Computed values

At the r2SCAN+U level, hexagonal Ba2FeNbO6 (space group P63/mmc, hexagonal) shows an electron density-of-states effective mass of 1.6 mₑ, an effective DOS Nc (T = 300 K) of 4.9e+19 cm^-3, an E(next same-spin CB) − E(lowest CB) of 0.00 eV, a hole effective mass mp* of 9.1 mₑ, a valence-band density-of-states effective mass of 7.8 mₑ and an effective valence band density of states (300 K) of 5.5e+20 cm^-3.